Compound & Method & Remark & Result \\
\hline
O grain-boundary diffusion in the Σ = 11 (113)[1$\bar{1}$0] symmetric tilt GB of FCC Cu & RPBE & the same calculation in r2SCAN missed its lab check & Arrhenius activation energy for diffusion along [1$\bar{1}$0], including any point-defect formation term 0.59 eV; Arrhenius activation energy for diffusion along [33$\bar{2}$], including any point-defect formation term 0.74 eV; activation energy in the easiest direction minus the bulk value 0.13 eV; activation enthalpy of s·δ·D$_{gb}$ relative to volume diffusion, lowest-energy direction -0.44 eV \\
grain boundary diffusion of H along the Σ5 (210)[001] symmetric tilt grain boundary in fcc Rh & RPBE & the same calculation in r2SCAN missed its lab check & Arrhenius activation energy for diffusion along [001], including any point-defect formation term 0.29 eV; Arrhenius activation energy for diffusion along [1$\bar{2}$0], including any point-defect formation term 0.36 eV; activation energy in the easiest direction minus the bulk value -0.09 eV; activation enthalpy of s·δ·D$_{gb}$ relative to volume diffusion, lowest-energy direction -0.47 eV \\
Al self-diffusion along the Σ3 (112)[1-10] symmetric tilt grain boundary in fcc Al & r²SCAN & this method missed its lab check & Arrhenius activation energy for diffusion along [1$\bar{1}$0], including any point-defect formation term 0.98 eV; Arrhenius activation energy for diffusion along [11$\bar{1}$], including any point-defect formation term 1.07 eV; activation energy in the easiest direction minus the bulk value -0.53 eV \\
H diffusion along the Σ9 (114)[1-10] symmetric tilt grain boundary in bcc Mo & PBEsol & the same calculation in r2SCAN missed its lab check & Arrhenius activation energy for diffusion along [1$\bar{1}$0], including any point-defect formation term 0.31 eV; Arrhenius activation energy for diffusion along [22$\bar{1}$], including any point-defect formation term 1.05 eV; activation energy in the easiest direction minus the bulk value 0.15 eV; activation enthalpy of s·δ·D$_{gb}$ relative to volume diffusion, lowest-energy direction -0.82 eV \\
sulfur volume diffusion in crystalline fcc silver & r²SCAN & this method missed its lab check & activation energy for diffusion (including any defect formation energy) 1.14 eV \\
Ir self-diffusion along the Σ3 (111)[1-10] symmetric tilt grain boundary in fcc Ir & RPBE & the same calculation in r2SCAN missed its lab check & Arrhenius activation energy for diffusion along [1$\bar{1}$0], including any point-defect formation term 3.39 eV; Arrhenius activation energy for diffusion along [11$\bar{2}$], including any point-defect formation term 3.39 eV; activation energy in the easiest direction minus the bulk value -0.68 eV \\
C diffusion along the [1$\bar{2}$10] symmetric tilt boundary with a (10$\bar{1}$2) boundary plane in hcp Ru & RPBE & the same calculation in r2SCAN missed its lab check & Arrhenius activation energy for diffusion along [1$\bar{2}$10], including any point-defect formation term 0.77 eV; Arrhenius activation energy for diffusion along [10$\bar{1}$$\bar{1}$], including any point-defect formation term 1.94 eV; activation energy in the easiest direction minus the bulk value -0.63 eV; activation enthalpy of s·δ·D$_{gb}$ relative to volume diffusion, lowest-energy direction -1.33 eV \\